Calculated properties

Formula; Symmetry; Case; Theory; Remark; Average of the two in-plane principal stresses (tension taken as positive) [GPa]
NiPd2Fe; P4/mmm; +2% biaxial strain in the (001) plane; r²SCAN; -; 3.346
cubic MnCo2Ge; Fm-3m, #225; under biaxial strain of -1.5% in the (001) plane; r²SCAN; -; -4.316
C6Cl4O2; P21/c; +4.5% biaxial strain in the (001) plane; CHGNet 0.3.0+D3(BJ) (machine-learned potential); doubtful: it relaxed to a cell whose proportions differ from the given one's by over 8%; 0.285
monoclinic LiAs3O8; C2/m, #12; ε_biax = +3% in the (001) plane, all other strains zero; GGA-PBEsol; -; 6.518
scheelite lutetium niobate; I4_1/a, #88; under biaxial strain of +2.4% in the (001) plane; GGA-PBEsol; -; 7.682
tetragonal Y2ZrIr3; P4/mmm, #123; under biaxial strain of +1% in the (001) plane; GGA-PBEsol; -; 2.287
AgCu4CoSn2; Pmm2; +2% biaxial strain in the (010) plane, other dimensions held; GGA-PBEsol; -; 5.286
tetragonal HfZrIr2Co2In2; P-4m2, #115; under biaxial strain of -0.8% in the (001) plane; GGA-PBEsol; -; -1.641
monoclinic Ba3SrCu4O8; Cm, #8; under biaxial strain of +3% in the (010) plane; optPBE-vdW; -; 4.286
UPt4B; P6/mmm; +1.5% biaxial strain in the (11-20) plane, other dimensions held; HSE; -; 6.614
TbTe; Fm-3m; -1% biaxial strain in the (110) plane; GGA-PBEsol; -; -0.781
orthorhombic HgGeSe; Pmn2_1, #31; ε_biax = +3.6% in the (001) plane, all other strains zero; GGA-PBEsol; -; 1.814
monoclinic Ir7Al3; C2/m, #12; under biaxial strain of +2% in the (010) plane; GGA-PBEsol; doubtful: two programs disagree under PBEsol; 6.120
orthorhombic RhCo2Ni; Pmm2, #25; under biaxial strain of -0.75% in the (001) plane; GGA-PBEsol; -; -3.361
Ta2Co2Al; P4/mbm; +1.5% biaxial strain in the (001) plane; MS-B86bl; -; 3.607
TaPt6Pb; Amm2; +0.5% biaxial strain in the (100) plane; EAM (force field); doubtful: it relaxed to a cell whose proportions differ from the given one's by over 8%; 0.263
tetragonal Sb2InSn; P4/mmm, #123; under biaxial strain of -3% in the (001) plane; HISS; -; -6.027
cubic Pt7Pb; Fm-3m, #225; ε_biax = +2% in the (110) plane, all other strains zero; r²SCAN; -; 8.576
tetragonal Fe5RhPt2; I4/mmm, #139; under biaxial strain of +2% in the (001) plane; GGA-PBEsol; -; 2.997
PbMgSn3Se2Te3; Amm2; +0.5% biaxial strain in the (001) plane; r²SCAN; -; 0.586
hexagonal BaRh3Sn2; P6/mmm, #191; under biaxial strain of -2% in the (11-20) plane; r2SCAN+SOC; -; -5.078
orthorhombic VMnIrRh; Pmmm, #47; under biaxial strain of +1.5% in the (001) plane; r²SCAN; doubtful; 4.478
Fe2Co; P-3m1; -2.4% biaxial strain in the (0001) plane; r²SCAN; -; -10.76
tetragonal Hf5RhRu4; P4/mmm, #123; under biaxial strain of -1% in the (001) plane; r²SCAN; -; -4.310